Calculated properties

- MoSn₂O₆ (P4₂/mnm): PET-OMat-S (machine-learned potential) volume 12.4 Å³/atom
- PtIr₄Al₅ (P4/m): PBEsol volume 13.6 Å³/atom
- ordered Sn₀.₅Ge₂.₅Pb (Pmm2), -0.75% [001] uniaxial strain: r2SCAN volume 28.6 Å³/atom
- FeSeO (P2₁/c), pressurized to 15 GPa: HSE06 volume 11.1 Å³/atom